First-principles data

triclinic AgFeCl5 in P-1, anion: Cl
functional: r2SCAN+rVV10
hydrolysis energy (forming HCl): 0.27 eV per H₂O

tetragonal Rb2NaGdCl6 in I4/m, anion: Cl, start: crystal
functional: r²SCAN
remark: the crystal is unstable
hydrolysis energy (forming HCl): 0.15 eV per H₂O

tetragonal Cs2KBiCl6 in P42/m
functional: r2SCAN+rVV10
remark: the crystal is unstable
hydrolysis energy (forming HCl): 1.09 eV per H₂O